SmTaO4 in P2/c was studied in DFT-r2SCAN, where its largest eigenvalue of κ_lat (r2SCAN, phonon BTE, T = 600 K) equals 4.52 W/(m K).